Computed values

* sphalerite-structure AlN:(Be,Zr) with 16.7 at.% Be and 16.7 at.% Zr relative to all cations, fully relaxed, single Al₃₂Be₈Zr₈N₄₈ SQS: r²SCAN+rVV10 cell volume normalised by the number of cation sites 21.48 Å^3